| Crystal | Symmetry | Case | Method | Result |
|---|---|---|---|---|
| MgY3Ir3Zn2 | Amm2 | (010) surface, 6.1 Å film | SG4 | DOS within ~0.2 eV of E_F 0.548 states/eV per atom |
| NaBeP | P4/nmm | (100) surface, 13.1 Å slab | hybrid DFT (HSE06) | calculated bandgap energy 2.00 eV |